Calculated properties

DFT-r2SCAN predicts that tetragonal Y2Sc3N5 (I4/mmm) has an enthalpy of formation of -2.06 eV/atom.
MACE-MPA-0+D3(BJ) (machine-learned potential) predicts that orthorhombic BiLi4K2As (Pmm2) has an enthalpy of formation of -0.54 eV/atom.
BEEF-vdW gives tetragonal Ru2TaSi (P4/mmm) an enthalpy of formation of -0.51 eV/atom.
DFT-HSE06 gives trigonal In2TaTi3 (P-3m1) an enthalpy of formation of -0.15 eV/atom.
DFT-PBEsol gives tetragonal PtCuCaSi2 (I-4m2) an enthalpy of formation of -0.71 eV/atom.
SCAN gives cubic NiCuScY (F-43m) (remark: doubtful: it includes the strain energy of another functional's geometry) an enthalpy of formation of -0.37 eV/atom.
DFT-HSE06 predicts that RhPt2 (P-3m1) (remark: doubtful: it includes the strain energy of another functional's geometry) has an enthalpy of formation of 0.01 eV/atom.
DFT-PBEsol gives cubic SnAuNi2 (Fm-3m) an enthalpy of formation of -0.15 eV/atom.
DFT-r2SCAN predicts that cubic Cu3Hf (Pm-3m) has an enthalpy of formation of 0.13 eV/atom.
DFT (LDA) gives tetragonal SnMgNa2Se4 (I-4) (remark: doubtful: it relaxed to a cell whose proportions differ from the given one's by over 8%) an enthalpy of formation of -0.86 eV/atom.
DFT-r2SCAN gives tetragonal MoCs2Cl4Br2 (I4/mmm) an enthalpy of formation of -1.68 eV/atom.
PET-OMat-S (machine-learned potential) gives kesterite-type NiCu2GeS4 an enthalpy of formation of -0.33 eV/atom.
DFT-PBEsol gives Ta3RuN4 (P-3m1) an enthalpy of formation of -0.79 eV/atom.
DFT-HSE06 predicts that wurtzite CdO (P63mc) (started as Cmc21) (remark: doubtful: it includes the strain energy of another functional's geometry) has an enthalpy of formation of -1.03 eV/atom. In experiments on CdO (cubic, Fm-3m), the formation enthalpy is -254.6 kJ/mol (293 K).
DFT-r2SCAN predicts that ZnInGaSe3Te (P1) has an enthalpy of formation of -0.68 eV/atom.
PBEsol+D3(BJ) gives trigonal Al2Zn2MgCa (P-3m1) an enthalpy of formation of -0.17 eV/atom.
DFT-HSE06 predicts that orthorhombic AlGaSc (Pmma) has an enthalpy of formation of -0.57 eV/atom.
DFT (LDA) predicts that monoclinic InCdMgKSe2S2 (C2) has an enthalpy of formation of -0.88 eV/atom.
SevenNet-0 (machine-learned potential) gives trigonal AgAuCl6 (P312) an enthalpy of formation of -0.19 eV/atom.
PBEsol+D3(BJ) gives rhombohedral cesium hexachloroantimonate(V) (CsSbCl6) (R-3) an enthalpy of formation of -1.25 eV/atom.
DFT-PBEsol gives monoclinic InLi5O4 (P2/m) an enthalpy of formation of -1.86 eV/atom.
DFT-PBEsol gives WC-type zirconium monosulfide an enthalpy of formation of -1.82 eV/atom.
DFT-HSE06 gives monoclinic B4NP2As (Pm) an enthalpy of formation of -0.21 eV/atom.
vdW-DF-C09 gives triclinic VTaO5 (P-1) an enthalpy of formation of -2.81 eV/atom.